Computed values

According to r2SCAN+rVV10, dangling bond on a silicon atom with two Si and one O nearest neighbors, in the vicinity of the HfSiO4/Si(001) interface (0.7 Å into the Si from interface 1, the upper (001) face of Si against HfSiO4, total charge 0, reaction: among the atoms of Si• + HCl, a step that breaks O-Hf and O-H and forms Si-H and Si-Cl) (remark: one path at one site in one model; not checked against measurements) has an EFS − E(DB⁰) − E(HCl, gas) of -0.53 eV.